{"formula": "Zr3HfZn4", "sg": "P4/mmm", "xc": "GGA-PBEsol", "density of states N(E) averaged over approximately E_F ± 0.2 eV [states/eV per atom]": 0.269, "isotropic shear modulus μ (Hill approximation) [GPa]": 51.47, "VRH Young's modulus [GPa]": 135.2, "elastic stiffness constant C11 [GPa]": 156.7, "elastic stiffness constant C12 [GPa]": 101.1, "elastic stiffness constant C13 [GPa]": 103.9}
{"formula": "Pt", "sg": "Fm-3m", "lab value": "plasma energy = 5.15 eV (fcc, optical)", "xc": "WC", "density of states N(E) averaged over approximately E_F ± 0.2 eV [states/eV per atom]": 1.808, "Fermi velocity averaged over the Fermi surface [10⁵ m/s]": 4.275, "direction-averaged Drude plasma frequency [eV]": 8.772, "product of resistivity and electron mean free path, averaged over directions [10⁻¹⁶ Ω m²]": 3.477}